DFT results

| formula | symmetry | case | method | remark | vacuum work function [eV] |
|---|---|---|---|---|---|
| B1 InN(0 0 1) | - | thickness t = 4.6 Å | WC | - | 4.30 |
| YGa₂(112̄0) | P6/mmm | thickness t = 6.3 Å | DFT-PBE | - | 4.18 |
| CuAuTe(0 1 0) | Cmcm | thickness t = 8.9 Å | DFT-PBEsol | - | 4.28 |
| B20 MnSi(0 0 1) | P2₁3 | thickness t = 9.0 Å | DFT-PBE | - | 4.27 |
| La₂Ni₂In(1 0 0) | P4/mbm | thickness t = 7.5 Å | DFT-r2SCAN | - | 2.55 |
| RuNiSi4 | P4/mmm | (101) surface, 12.8 Å film | PW91 | - | 4.93 |
| PdNi₂(1 0 1) | I4/mmm | thickness t = 12.9 Å | DFT-PBE | - | 4.67 |
| CoNiAl₂ | - | slab model of the (110) surface, around 8 Å in thickness | DFT-PBEsol | - | 4.89 |
| MoPBr | R3m | freestanding sheet, 4L | DFT-r2SCAN | doubtful | 3.62 |
| CoNiSi₄(112̄0) | R3̄m | thickness t = 3.8 Å | DFT-PBE | - | 4.64 |
| W₄Mo(1 0 0) | C2/m | thickness t = 19.3 Å | DFT (LDA) | - | 4.11 |
| TaNb(0 1 0) | Cmmm | thickness t = 13.9 Å | DFT-PBE | - | 4.62 |
| Au₂Ag | - | slab model of the (0001) surface, ~14 Å thick ({111} of the parent cubic lattice), outermost Au replaced by Pd | DFT-PBEsol | - | 5.33 |
| Ga₅AsSb₄(0 1 0) | Cm | thickness t = 6.4 Å | r2SCAN+rVV10 | - | 4.80 |
| Hf₂Ag(0 0 1) | I4/mmm | thickness t = 17.7 Å | DFT-PBEsol | - | 3.91 |
| HfSTe | P3m1 | sheet, 1 layer | PBE+D3(BJ) | doubtful | 4.73 |